Simulation summary

The band of the rock of CH3 bonded to Si (mixed with the Si-C stretch of CH3 bonded to Si; the 3rd highest in wavenumber of 3 such; one mode per cell) at the reacting site before the step O-H* + HfCl4 → O-HfCl3* + HCl on α-cristobalite SiO2(101) with OSi(CH3)3 and OH surface densities of 2.4 and 2.4 nm⁻², respectively (cell area 1.6 nm²) was studied in r2SCAN+rVV10 (remark: such values missed their lab check in r2SCAN+rVV10; one of several forms of this termination), where its harmonic wavenumber equals 695 cm-1 and its harmonic wavenumber with D in place of H equals 544 cm-1.
Within RPBE at r2SCAN's lattice, a defect pair of N on the As site and a Ga-on-As antisite defect in gallium arsenide (charge -2, Cs symmetry, local vibrational mode: the highest of 3) is found to have a harmonic wavenumber (64-site cell, one k-point) of 480 cm-1.
The band of the symmetric C-H stretch of CH3 bonded to Al (one mode per cell) at the reacting site after the step O-H* + O-AlMe2* → (O)2AlMe* + CH4 (earlier: AlMe3 monomer binds at O-H and loses Me as CH4) on amorphous InGaZnO4 slab bearing 6.9 OH per square nanometer of surface (cell area 1.2 nm²) was studied in rev-vdW-DF2 (remark: such values missed their lab check in r2SCAN+rVV10; one small patch, and a learned potential made the glass; the product may have lower forms), where its harmonic wavenumber equals 2924 cm-1.
Within HSE06 at r2SCAN's lattice, a defect pair of H at an interstitial site and N on the P site in indium phosphide (charge +1, C3v symmetry, local vibrational mode: the 3rd highest of 4, 2-fold degenerate) is found to have a harmonic wavenumber (64-site cell, one k-point) of 420 cm-1.
The band of the umbrella of CH3 bonded to Ge (one mode per cell) at the reacting site before the step CH3* + H* → CH4(g) (at two bonded surface atoms (Ge-CH3 and Ge-H)) on H-terminated Si(110) (apart from the reaction site) (cell area 1.3 nm²) was studied in rev-vdW-DF2, where its harmonic wavenumber equals 1203 cm-1.
Within DFT-r2SCAN, a defect pair of C on the O site and Al on the Zr site in HZO (Pc, no. 7) (polar orthorhombic phase, Hf and Zr in alternate (001) planes, charge +3, at a 3-fold site of O, C1 symmetry, local vibrational mode: the highest of 3) (remark: its lab check passed, but had no case like this) is found to have a harmonic wavenumber of 1360 cm-1, a harmonic wavenumber (¹³C in place of ¹²C at the defect's C) of 1328 cm-1 and a harmonic wavenumber (¹⁸O in place of ¹⁶O at an O 1.29 Å from the defect's C) of 1340 cm-1.
The band of the rock of CH3 bonded to C (the 2nd highest in wavenumber of 4 such; 4 modes per cell) at the reacting site after the step N-H* + Mo(NtBu)2(NMe2)2 → N-Mo(NtBu)2(NMe2)* + HNMe2 on β-phase Si3N4 (0001) surface with areal densities of 6.0 NH2/nm² and 6.0 NH/nm² (cell area 1.5 nm²) was studied in r2SCAN+rVV10 (remark: such values missed their lab check in r2SCAN+rVV10; the product may have lower forms), where its harmonic wavenumber (intensity-weighted mean) equals 1042 cm-1 and its harmonic wavenumber with D in place of H equals 828 cm-1.
Within PBEsol at r2SCAN's lattice, a defect pair of an O self-interstitial and Hf on the La site in hexagonal lanthana (charge +1, at a 6-fold site of O, C1 symmetry, local vibrational mode: the only one found about its light atoms, mainly a stretch of O-O) (remark: its lab check passed, but had no case like this) is found to have a harmonic wavenumber of 882 cm-1.
Within DFT-r2SCAN, Nb on Hf's site next to interstitial H in monoclinic HfO2 (P21/c) (charge -1, C1 symmetry, local vibrational mode: the highest of 3, mainly a stretch of Nb-H) is found to have a harmonic wavenumber of 1770 cm-1 and a harmonic wavenumber (D in place of the defect's H) of 1262 cm-1.
The band of the antisymmetric C-H stretch of CH3 bonded to Al and Ru (one mode per cell) at the reacting site after the step AlMe3 → AlMe2* + Me* on (2×2)-O/Ru(0001), 0.25 ML in hcp hollow sites (cell area 1.0 nm²) was studied in rev-vdW-DF2 (remark: such values missed their lab check in r2SCAN+rVV10; the product may have lower forms), where its harmonic wavenumber equals 2983 cm-1.
Within DFT-PBEsol, the band of the skeletal bend at N bonded to two C and two Cu (mixed with the symmetric Cu-N stretch of N bonded to two C and two Cu; rock of CH3 bonded to N; one mode per cell) at the reacting site after the step SiMe3(NMe2) → SiMe3* + NMe2* on uncovered (110) face of copper (cell area 1.1 nm²) (remark: such values missed their lab check in r2SCAN+rVV10; the product may have lower forms) is found to have a harmonic wavenumber of 471 cm-1.
Within RPBE at r2SCAN's lattice, a defect pair of N on the O site and Al on the Sn site in rutile tin dioxide (charge +4, C1 symmetry, local vibrational mode: the 3rd highest of 6 found about its light atoms, mainly a stretch of O-Al) (remark: its lab check passed, but had no case like this; the defect has a further local mode, which wasn't calculated) is found to have a harmonic wavenumber of 835 cm-1.